Simulation summary

bare α-Al2O3(0001), one impact of a neutral 25 eV Ar atom, incident along the normal, on a line that passes 0.74 Å from O 0.1 Å below the top and 1.36 Å from Al at the top, slab at 0 K by r²SCAN molecular dynamics (remark: not checked against measurements; one trajectory, not a mean) => exit angle of the reflected Ar (from the normal) 11 degrees, scattering angle of the reflected Ar (from its incident direction) 169 degrees